Calculated properties

[r²SCAN on HSE06 geometries] 4H-SiC [P63mc], Mg on Si's site next to P on C's site, 4H polytype, charge +1, spin 1, on the quasi-cubic site of C and the quasi-cubic site of Si, about Cs symmetry, nucleus: C with 4 Si at 1.87 to 1.90 Å, 2.85 Å from the atom with the most spin, mean of 2 alike (remark: in a test radical the isotropic part was over 25% off the all-electron value): isotropic ¹³C hyperfine coupling constant = 7.12 MHz, dipolar ¹³C hyperfine coupling constant T (A∥ = a_iso + 2T) = 2.97 MHz
[r²SCAN on HSE06 geometries] cubic diamond (C), O_C-O_C pair, charge +1, spin 1/2, about Cs symmetry, nucleus: C with 3 C at 1.47 to 1.49 Å, with the most spin (remark: in a test radical the isotropic part was over 25% off the all-electron value): isotropic ¹³C hyperfine coupling constant = 217 MHz, dipolar ¹³C hyperfine coupling constant T (A∥ = a_iso + 2T) = 78.1 MHz